DFT results

With DFT (r2SCAN), we obtain for MgTi2CN2 (P-3m1) a bulk modulus B of 230 GPa.
With DFT (r2SCAN), we obtain for PtGa2 (Pnma) a crystallographic density D_x of 11.60 g/cm^3, an energy above the lowest-energy combination of other phases of 111 meV per atom, an E_coh per atom of 4.31 eV atom⁻¹ and a total DOS at the Fermi energy of 0.32 per eV per atom.
Calculations on SrTiO (P2/c) with DFT (r2SCAN) yield a total DOS at the Fermi energy of 0.31 per eV per atom.
Calculations on Ga3Ge2 (C2/c) with DFT (r2SCAN) yield a net spin moment of 0.00 μB per atom.
Calculations on VPdSi (Pnma) with DFT (PBEsol) yield a largest site-resolved magnetic moment of 0.80 μ_B, a J_s of 0.00 T, a magnitude of the spin polarisation P at the Fermi energy of 0.00 % and a lowest energy among non-FM spin configurations, referenced to FM of -7 meV per magnetic atom.
With r2SCAN+rVV10, we obtain for AgZn2BSe4 (I-42m) a calculated band gap of 1.69 eV.
With r2SCAN, at 300 K with vibrations, we obtain for Sr2Hf7O16 (R-3) a V(300 K) from r2SCAN with phonon contributions of 12.64 Å³/atom.
Calculations on Ti3CdC2 (P63/mmc) with DFT (r2SCAN) yield a mean atomic volume of 13.3 Å³/atom.